Relaxed structures from a DFT study of Ni on B's site in BN (F-43m)

They can include metastable forms and reference structures, such as a clean host or a free molecule. Learned potentials proposed many of the starting structures, and made any amorphous part.

A periodic cell (B107N108Ni, charge +1, net moment 2 μB), relaxed in HSE06:
216
Lattice="0 10.8294 0 -10.8294 0 0 0 0 10.8294" pbc="T T T"
B -3.617 -0.001 0
B -5.415 1.808 -0.001
B -1.833 1.837 0.018
B -8.985 1.851 0.004
B -10.828 3.621 -0.001
B -3.619 3.62 0.006
B -5.414 5.415 0.001
B -1.808 5.415 -0.001
B -7.209 7.209 0
B -3.624 7.205 0
B -1.846 8.981 0.008
Ni -10.81 10.811 0.017
N -6.317 0.904 0.902
N -2.711 0.901 0.905
N -8.096 2.736 0.905
N -4.513 2.709 0.903
N -0.903 2.716 0.906
N -9.925 4.515 0.903
N -6.311 4.518 0.902
N -2.71 4.514 0.904
N -8.12 6.317 0.902
N -4.519 6.311 0.903
N -0.905 6.315 0.903
N -9.931 8.121 0.899
N -6.318 8.121 0.901
N -2.736 8.094 0.906
N -8.126 9.931 0.897
N -4.514 9.926 0.902
N -9.82 1.052 1.014
N -1.041 9.807 1.02
B -8.995 0.004 1.837
B -5.416 0.001 1.806
B -7.206 1.815 1.808
B -3.617 1.809 1.811
B -10.825 1.852 1.848
B -9.017 3.627 1.812
B -5.413 3.614 1.807
B -1.81 3.619 1.812
B -7.216 5.417 1.806
B -3.615 5.414 1.808
B -0.001 5.416 1.807
B -9.022 7.215 1.807
B -5.418 7.217 1.807
B -1.815 7.205 1.811
B -7.217 9.022 1.807
B -3.625 9.016 1.812
B -0.01 8.986 1.842
B -1.846 10.82 1.847
N -8.105 0.911 2.724
N -4.515 0.903 2.71
N -0.903 0.904 2.712
N -9.923 2.737 2.735
N -6.313 2.712 2.71
N -2.709 2.709 2.709
N -8.118 4.519 2.71
N -4.513 4.512 2.709
N -0.904 4.516 2.711
N -9.927 6.316 2.708
N -6.318 6.318 2.708
N -2.713 6.312 2.711
N -8.123 8.123 2.706
N -4.519 8.118 2.71
N -0.91 8.099 2.729
N -9.931 9.929 2.707
N -6.318 9.927 2.707
N -2.736 9.923 2.734
B -7.209 -0.001 3.619
B -3.624 -0.001 3.623
B -0.002 0.002 3.616
B -9.019 1.815 3.623
B -5.413 1.808 3.612
B -1.809 1.809 3.616
B -7.216 3.614 3.612
B -3.612 3.612 3.613
B 0 3.626 3.624
B -9.022 5.418 3.612
B -5.415 5.415 3.611
B -1.808 5.414 3.614
B -7.218 7.218 3.61
B -3.614 7.216 3.612
B -0.001 7.207 3.621
B -9.022 9.021 3.613
B -5.418 9.022 3.612
B -1.815 9.018 3.623
N -9.926 0.905 4.513
N -6.313 0.904 4.515
N -2.711 0.903 4.515
N -8.117 2.712 4.516
N -4.512 2.708 4.513
N -0.904 2.711 4.515
N -9.926 4.519 4.517
N -6.316 4.513 4.513
N -2.709 4.512 4.513
N -8.12 6.318 4.511
N -4.514 6.315 4.513
N -0.904 6.312 4.517
N -9.927 8.12 4.512
N -6.318 8.121 4.511
N -2.713 8.117 4.516
N -8.121 9.927 4.511
N -4.519 9.926 4.517
N -0.905 9.926 4.513
B -9.021 0.001 5.412
B -1.808 0 5.413
B -7.215 1.808 5.414
B -3.612 1.806 5.414
B 0.001 1.809 5.413
B -9.02 3.615 5.414
B -5.413 3.611 5.414
B -1.806 3.612 5.414
B -7.217 5.415 5.413
B -3.611 5.414 5.415
B 0.001 5.414 5.414
B -9.022 7.216 5.411
B -5.415 7.217 5.413
B -1.808 7.215 5.415
B -7.216 9.022 5.411
B -3.615 9.02 5.414
B -0.001 9.021 5.412
B -5.414 10.827 5.414
N -8.118 0.904 6.312
N -4.513 0.903 6.315
N -0.903 0.903 6.315
N -9.924 2.711 6.313
N -6.315 2.708 6.317
N -2.709 2.709 6.315
N -8.119 4.513 6.315
N -4.512 4.512 6.317
N -0.903 4.514 6.314
N -9.925 6.311 6.309
N -6.316 6.316 6.315
N -2.709 6.315 6.317
N -8.118 8.118 6.31
N -4.513 8.119 6.316
N -0.904 8.118 6.312
N -9.926 9.926 6.313
N -6.311 9.926 6.31
N -2.71 9.925 6.314
B -10.828 0 7.208
B -7.205 0 7.203
B -9.016 1.811 7.209
B -5.414 1.806 7.217
B -1.807 1.809 7.207
B -10.824 3.622 7.207
B -7.215 3.612 7.216
B -3.611 3.611 7.217
B -9.02 5.414 7.213
B -5.413 5.414 7.217
B -1.806 5.414 7.216
B -7.216 7.216 7.214
B -3.612 7.216 7.217
B 0 7.204 7.203
B -9.017 9.017 7.202
B -5.413 9.021 7.214
B -1.81 9.016 7.209
B -3.619 10.823 7.209
N -9.923 0.904 8.112
N -6.314 0.903 8.118
N -2.719 0.906 8.109
N -8.119 2.709 8.119
N -4.512 2.708 8.12
N -0.904 2.724 8.105
N -9.924 4.515 8.117
N -6.315 4.512 8.12
N -2.709 4.513 8.119
N -8.117 6.313 8.116
N -4.512 6.315 8.12
N -0.904 6.313 8.118
N -9.923 8.093 8.091
N -6.313 8.118 8.117
N -2.709 8.119 8.12
N -8.096 9.923 8.092
N -4.513 9.925 8.119
N -0.902 9.922 8.113
B -5.415 0 9.02
B -10.811 1.841 8.988
B -7.213 1.809 9.019
B -3.62 1.808 9.021
B -9.016 3.62 9.017
B -5.414 3.612 9.022
B -1.807 3.622 9.019
B -7.215 5.414 9.02
B -3.612 5.414 9.022
B 0.001 5.415 9.019
B -9.019 7.205 9.013
B -5.413 7.216 9.021
B -1.809 7.212 9.019
B -10.825 8.979 8.977
B -7.206 9.02 9.014
B -3.617 9.017 9.019
B -8.985 10.824 8.978
B -1.832 10.81 8.992
N -0.993 1.009 9.822
N -9.819 9.813 9.778
N -8.12 0.903 9.925
N -4.512 0.903 9.926
N -9.923 2.717 9.924
N -6.314 2.71 9.925
N -2.719 2.721 9.922
N -8.118 4.516 9.924
N -4.513 4.513 9.925
N -0.903 4.514 9.925
N -9.926 6.316 9.924
N -6.313 6.313 9.924
N -2.711 6.313 9.925
N -8.104 8.104 9.917
N -4.515 8.119 9.925
N -0.903 8.116 9.924
N -6.317 9.926 9.924
N -2.711 9.923 9.927
B -7.215 0.003 10.826
B -7.205 3.625 10.828
B -9.021 5.416 10.827
B -0.002 7.212 10.826
B -8.994 8.99 10.823
B -5.416 9.022 10.828

A periodic cell (B107N108Ni, charge -1, net moment 2 μB), relaxed in HSE06:
216
Lattice="0 10.8294 0 -10.8294 0 0 0 0 10.8294" pbc="T T T"
B -3.607 -0.001 -0.001
B -8.999 1.83 0.02
B -7.206 3.623 0.002
B -3.626 7.203 0.004
B 0 7.222 0
B -1.839 8.99 0.037
Ni -0.037 10.792 0.036
N -6.313 0.906 0.903
N -2.71 0.898 0.9
N -8.086 2.743 0.904
N -4.513 2.71 0.902
N -0.898 2.712 0.897
N -9.923 4.516 0.903
N -6.309 4.52 0.902
N -2.71 4.514 0.902
N -8.119 6.316 0.902
N -4.523 6.306 0.903
N -0.905 6.313 0.904
N -9.931 8.119 0.9
N -6.315 8.119 0.902
N -2.752 8.077 0.909
N -8.117 9.931 0.897
N -4.516 9.924 0.904
N -9.786 1.043 1.016
N -1.08 9.749 1.079
B -9.001 0.032 1.82
B -5.415 0 1.805
B -10.797 1.828 1.82
B -7.208 1.815 1.809
B -3.606 1.801 1.8
B -9.014 3.621 1.809
B -5.411 3.611 1.805
B -1.8 3.607 1.8
B -7.218 5.418 1.805
B -3.613 5.41 1.806
B 0.001 5.414 1.805
B -9.028 7.223 1.8
B -5.419 7.216 1.806
B -1.816 7.204 1.815
B -7.222 9.029 1.8
B -3.625 9.013 1.815
B -0.038 8.99 1.838
B -1.839 10.791 1.838
N -8.091 0.909 2.736
N -4.515 0.903 2.71
N -0.9 0.898 2.71
N -9.92 2.738 2.736
N -6.309 2.713 2.711
N -2.706 2.706 2.705
N -8.116 4.52 2.711
N -4.512 4.511 2.709
N -0.903 4.513 2.709
N -9.926 6.314 2.71
N -6.318 6.317 2.709
N -2.715 6.306 2.715
N -8.123 8.123 2.705
N -4.523 8.114 2.715
N -9.931 9.929 2.71
N -6.315 9.926 2.709
N -0.91 8.077 2.751
N -2.752 9.919 2.751
B -7.209 0.005 3.618
B 0 -0.001 3.606
B -9.016 1.813 3.618
B -5.412 1.807 3.61
B -1.801 1.801 3.605
B -10.824 3.62 3.618
B -7.216 3.613 3.611
B -3.608 3.607 3.607
B -9.022 5.417 3.61
B -5.415 5.414 3.61
B -1.806 5.41 3.612
B -7.222 7.221 3.607
B -3.614 7.215 3.614
B -0.005 7.203 3.625
B -9.028 9.028 3.605
B -5.419 9.023 3.612
B -1.816 9.013 3.625
B -3.626 10.824 3.625
N -9.924 0.905 4.513
N -6.31 0.904 4.517
N -2.711 0.903 4.514
N -8.116 2.714 4.517
N -4.511 2.709 4.511
N -0.903 2.71 4.512
N -9.925 4.519 4.517
N -6.315 4.514 4.513
N -2.709 4.511 4.511
N -8.12 6.318 4.511
N -4.515 6.314 4.514
N -0.904 6.306 4.522
N -9.926 8.118 4.514
N -6.318 8.12 4.511
N -2.715 8.114 4.522
N -8.119 9.926 4.512
N -4.523 9.925 4.522
N -0.905 9.924 4.515
B -9.022 0.001 5.412
B -5.415 0 5.415
B -1.805 0 5.414
B -10.828 1.807 5.412
B -7.217 1.807 5.415
B -3.611 1.807 5.411
B -9.022 3.612 5.415
B -5.414 3.611 5.413
B -1.805 3.612 5.411
B -7.219 5.415 5.413
B -3.61 5.414 5.414
B 0 5.414 5.415
B -9.022 7.218 5.411
B -5.415 7.219 5.414
B -1.806 7.216 5.418
B -7.217 9.024 5.411
B -3.613 9.023 5.418
B 0.001 9.024 5.414
N -8.117 0.904 6.312
N -4.518 0.904 6.309
N -0.904 0.906 6.313
N -9.925 2.712 6.312
N -6.316 2.71 6.315
N -2.712 2.713 6.309
N -8.119 4.513 6.315
N -4.513 4.514 6.315
N -0.903 4.52 6.309
N -9.925 6.311 6.309
N -6.315 6.316 6.315
N -2.709 6.317 6.318
N -8.116 8.117 6.309
N -4.512 8.12 6.318
N -0.903 8.119 6.315
N -9.923 9.925 6.313
N -6.309 9.926 6.309
N -2.71 9.926 6.315
B -10.826 0.003 7.219
B -3.619 0.005 7.208
B -9.025 1.804 7.218
B -5.416 1.807 7.216
B -1.81 1.815 7.207
B -7.22 3.609 7.219
B -3.611 3.613 7.215
B -0.003 3.623 7.206
B -9.022 5.413 7.216
B -5.414 5.415 7.218
B -1.805 5.418 7.217
B -10.824 7.21 7.208
B -7.216 7.218 7.215
B -3.608 7.221 7.221
B -9.014 9.019 7.207
B -5.411 9.024 7.217
B -1.8 9.029 7.222
B -7.206 10.826 7.206
N -9.925 0.904 8.111
N -6.312 0.904 8.116
N -2.736 0.909 8.09
N -8.12 2.709 8.12
N -4.518 2.714 8.115
N -0.905 2.743 8.085
N -9.925 4.517 8.116
N -6.316 4.513 8.118
N -2.712 4.52 8.115
N -8.115 6.311 8.115
N -4.511 6.318 8.119
N -0.903 6.316 8.118
N -9.92 8.093 8.09
N -6.309 8.117 8.115
N -2.706 8.123 8.123
N -8.086 9.924 8.085
N -4.513 9.927 8.118
N -0.898 9.931 8.116
B -5.413 0.001 9.022
B -1.821 0.032 9
B -7.219 1.804 9.025
B -3.618 1.813 9.015
B -0.021 1.83 8.998
B -9.025 3.61 9.025
B -5.416 3.612 9.021
B -1.81 3.621 9.013
B -10.828 5.416 9.022
B -7.217 5.413 9.021
B -3.611 5.417 9.022
B -9.016 7.211 9.015
B -5.412 7.218 9.022
B -1.801 7.223 9.028
B -10.797 9.008 9
B -7.208 9.019 9.013
B -3.606 9.028 9.028
B -8.999 10.808 8.998
N -1.017 1.043 9.785
N -9.786 9.812 9.785
N -8.112 0.904 9.924
N -4.513 0.905 9.923
N -9.925 2.717 9.924
N -6.312 2.712 9.924
N -2.736 2.738 9.919
N -8.117 4.517 9.924
N -4.518 4.519 9.924
N -0.904 4.516 9.923
N -9.924 6.316 9.923
N -6.31 6.311 9.924
N -2.711 6.314 9.925
N -8.091 8.093 9.919
N -4.515 8.118 9.925
N -0.9 8.119 9.931
N -6.313 9.925 9.923
N -2.71 9.929 9.931
B -7.22 0.003 10.825
B -5.413 1.807 10.827
B -1.821 1.828 10.796
B -10.826 3.609 10.825
B -3.619 3.62 10.824
B -9.022 5.416 10.827
B -5.415 5.414 10.828
B -1.805 5.414 10.828
B -7.209 7.21 10.824
B -9.001 9.008 10.796
B -5.415 9.024 10.828

A periodic cell (B107N108Ni, charge -2, net moment 1 μB), relaxed in HSE06:
216
Lattice="0 10.8294 0 -10.8294 0 0 0 0 10.8294" pbc="T T T"
B -7.225 0.001 0
Ni -0.009 0.007 0.009
B -9.015 1.814 0.032
B -7.206 3.622 0.006
B -9.023 5.416 -0.001
B -5.414 5.415 -0.001
B -3.621 7.208 0.006
B 0.001 7.227 0
B -5.414 9.024 -0.001
B -1.814 9.017 0.032
N -6.312 0.906 0.905
N -2.711 0.899 0.898
N -8.079 2.749 0.908
N -4.513 2.711 0.902
N -0.897 2.712 0.897
N -9.922 4.516 0.905
N -6.306 4.522 0.904
N -2.71 4.514 0.902
N -8.117 6.315 0.903
N -4.521 6.307 0.904
N -0.904 6.313 0.905
N -9.929 8.115 0.9
N -6.314 8.118 0.903
N -2.748 8.08 0.908
N -8.113 9.93 0.9
N -4.515 9.924 0.905
N -9.759 1.059 1.06
N -1.061 9.762 1.062
B -9.014 0.033 1.814
B -5.413 0 1.804
B -10.785 1.82 1.82
B -7.209 1.814 1.813
B -3.602 1.798 1.797
B -9.012 3.619 1.811
B -5.41 3.612 1.805
B -1.796 3.603 1.797
B -10.828 5.415 1.804
B -7.217 5.419 1.805
B -3.61 5.411 1.805
B -9.031 7.226 1.798
B -5.417 7.218 1.805
B -1.812 7.211 1.813
B -7.224 9.032 1.798
B -3.618 9.014 1.811
B -0.032 9.017 1.814
B -1.82 10.788 1.82
N -8.079 0.909 2.749
N -4.513 0.903 2.71
N -0.897 0.899 2.712
N -9.917 2.747 2.746
N -6.306 2.715 2.714
N -2.704 2.706 2.705
N -8.113 4.522 2.714
N -4.51 4.512 2.709
N -0.902 4.514 2.71
N -9.925 6.314 2.711
N -6.317 6.318 2.71
N -2.714 6.307 2.714
N -8.122 8.124 2.706
N -4.521 8.114 2.714
N -0.908 8.08 2.748
N -9.928 9.929 2.717
N -6.313 9.926 2.711
N -2.746 9.918 2.747
B -7.206 0.007 3.621
B -9.012 1.812 3.618
B -5.41 1.806 3.61
B -1.796 1.798 3.602
B -10.821 3.621 3.62
B -7.215 3.613 3.612
B -3.605 3.607 3.606
B -9.022 5.419 3.61
B -5.414 5.415 3.609
B -1.805 5.411 3.61
B -7.222 7.223 3.606
B -3.612 7.216 3.612
B -0.006 7.208 3.621
B -9.03 9.032 3.604
B -5.417 9.023 3.611
B -1.811 9.014 3.618
B -10.827 10.828 3.603
B -3.62 10.823 3.621
N -9.922 0.906 4.515
N -6.306 0.905 4.521
N -2.71 0.903 4.514
N -8.113 2.715 4.521
N -4.51 2.71 4.511
N -0.902 2.711 4.513
N -9.923 4.521 4.52
N -6.314 4.515 4.514
N -2.709 4.512 4.511
N -8.119 6.318 4.512
N -4.514 6.315 4.514
N -0.903 6.307 4.521
N -9.925 8.118 4.515
N -6.317 8.12 4.512
N -2.714 8.114 4.521
N -8.117 9.926 4.515
N -4.52 9.925 4.521
N -0.904 9.924 4.515
B -9.023 0 5.414
B -5.414 0.001 5.414
B -1.804 0 5.414
B -10.828 1.806 5.414
B -7.217 1.806 5.417
B -3.61 1.806 5.41
B -9.022 3.612 5.417
B -5.414 3.611 5.414
B -1.805 3.612 5.41
B -7.218 5.415 5.414
B -3.609 5.415 5.414
B 0.001 5.415 5.414
B -9.023 7.219 5.412
B -5.414 7.22 5.414
B -1.805 7.218 5.417
B -10.828 9.024 5.414
B -7.217 9.024 5.412
B -3.61 9.023 5.417
N -8.117 0.904 6.314
N -4.521 0.905 6.307
N -0.905 0.906 6.312
N -9.925 2.712 6.313
N -6.317 2.71 6.317
N -2.714 2.715 6.306
N -8.119 4.513 6.317
N -4.514 4.515 6.314
N -0.903 4.522 6.307
N -9.924 6.31 6.309
N -6.314 6.316 6.315
N -2.709 6.318 6.317
N -8.114 8.116 6.309
N -4.511 8.12 6.317
N -0.902 8.118 6.314
N -9.923 9.924 6.313
N -6.308 9.925 6.309
N -2.711 9.926 6.313
B -3.621 0.007 7.207
B 0.001 0.001 7.225
B -9.031 1.799 7.224
B -5.417 1.806 7.217
B -1.812 1.814 7.21
B -7.222 3.608 7.222
B -3.612 3.613 7.215
B -0.006 3.622 7.207
B -9.023 5.413 7.218
B -5.414 5.415 7.219
B -1.805 5.419 7.217
B -10.822 7.211 7.209
B -7.216 7.218 7.216
B -3.606 7.223 7.222
B -9.016 9.018 7.212
B -5.411 9.024 7.218
B -1.797 9.032 7.224
B -7.209 10.824 7.209
N -9.929 0.901 8.113
N -6.314 0.904 8.117
N -2.748 0.909 8.079
N -8.122 2.707 8.123
N -4.521 2.715 8.113
N -0.908 2.749 8.079
N -9.925 4.516 8.117
N -6.317 4.513 8.119
N -2.714 4.522 8.113
N -8.114 6.31 8.115
N -4.511 6.318 8.119
N -0.902 6.315 8.118
N -9.92 8.087 8.086
N -6.308 8.116 8.115
N -2.705 8.124 8.123
N -8.085 9.922 8.086
N -4.515 9.926 8.117
N -0.9 9.93 8.113
B -5.414 0 9.023
B -1.814 0.033 9.015
B -7.224 1.799 9.031
B -3.618 1.812 9.012
B -0.031 1.814 9.015
B -9.03 3.605 9.031
B -5.417 3.612 9.022
B -1.81 3.619 9.012
B -10.828 5.416 9.023
B -7.218 5.413 9.023
B -3.61 5.419 9.022
B -9.016 7.213 9.017
B -5.411 7.219 9.023
B -1.797 7.226 9.031
B -10.796 9.018 9.016
B -7.211 9.018 9.016
B -3.604 9.032 9.031
B -9.016 10.798 9.016
N -1.059 1.059 9.76
N -9.784 9.788 9.784
N -8.113 0.901 9.929
N -4.515 0.906 9.923
N -9.928 2.717 9.928
N -6.313 2.712 9.925
N -2.745 2.746 9.917
N -8.117 4.516 9.925
N -4.52 4.521 9.924
N -0.904 4.516 9.923
N -9.923 6.314 9.924
N -6.308 6.31 9.924
N -2.711 6.314 9.925
N -8.086 8.087 9.92
N -4.515 8.118 9.925
N -0.899 8.115 9.929
N -6.313 9.924 9.923
N -2.716 9.929 9.928
B -5.414 1.806 10.828
B -1.819 1.82 10.786
B -10.827 3.604 10.827
B -3.62 3.621 10.822
B -1.804 5.415 10.828
B -7.209 7.211 10.823
B -9.015 9.018 10.796
B -3.603 10.828 10.827
